DFT results

orthorhombic TaNb2(010) surface (space group Cmmm, #65), film 6.9 angstroms in thickness by DFT-r2SCAN -> surface energy 2.44 J/m2
RbCaBrI2 (space group P21/m), (010) surface, 9.2 Å film by HISS (remark: doubtful: it includes the strain energy of another functional's geometry) -> surface energy 0.17 J/m2